Within transition-state theory on r2SCAN+rVV10, Mo(CO)6 adsorbed on a full inhibitor layer of 1,2,4-triazole (bound by triazole + OH* → C2H2N3* + H2O; 3.4 per nm²), less one molecule per cell, on amorphous SiO2 with 4.1 OH per nm² (1.45 nm² cell) (remark: not checked against measurements; one patch of a glass that a learned potential made; the slab has a lower form; with estimated vibrations) is found to have a k_B T² d ln k_des/dT for molecular desorption at 250 °C of 0.58 eV, a base-10 logarithm of the Arrhenius A factor for non-dissociative desorption in s⁻¹ at 250 °C of 16.4, a log10 k_des (k_des in s⁻¹) for desorption of the intact molecule at 150 °C of 9.5, a log10 k_des (k_des in s⁻¹) for desorption of the intact molecule at 250 °C of 10.9 and a log10 k_des (k_des in s⁻¹) for desorption of the intact molecule at 350 °C of 11.7.